DFT results

formula	space group	theory	bulk modulus by AFQMC [GPa]	volume by AFQMC [Å³ per atom]	correction by AFQMC to the volume [%]
monoclinic BiAg2IO6	C2/m	AFQMC on the volume (with the RPA's size correction)	133	13.47	0.8
hexagonal W3Al2N6	P63/mcm	AFQMC on the volume (with the RPA's size correction)	292	9.68	-0.4
BaInBi	P3m1	AFQMC on the volume (with the RPA's size correction)	29	36.99	-0.4